{"formula": "TiPd2In", "sg": "Fm-3m", "xc": "DFT (LDA)", "C44 [GPa]": 74.97, "ν (Hill average)": 0.419}
{"formula": "stannite BeCu2SnS4", "xc": "DFT (PBEsol)", "C44 [GPa]": 46.98, "ν (Hill average)": 0.317, "longitudinal sound velocity v_l (polycrystalline) [km/s]": 5.436, "v_t (polycrystal) [km/s]": 2.811, "θ_D from the mean sound velocity [K]": 357.8}
{"formula": "SrIrAl4Si2", "sg": "P4/mmm", "xc": "PET-OMAD-S (machine-learned potential)", "C44 [GPa]": 65.02, "ν (Hill average)": 0.250, "longitudinal sound velocity v_l (polycrystalline) [km/s]": 5.608, "v_t (polycrystal) [km/s]": 3.236, "θ_D from the mean sound velocity [K]": 405.8}
{"formula": "YNiSb", "sg": "P63/mmc", "xc": "PET-OMat-S (machine-learned potential)", "C44 [GPa]": 46.49, "ν (Hill average)": 0.317, "longitudinal sound velocity v_l (polycrystalline) [km/s]": 4.409, "v_t (polycrystal) [km/s]": 2.284, "θ_D from the mean sound velocity [K]": 275.4}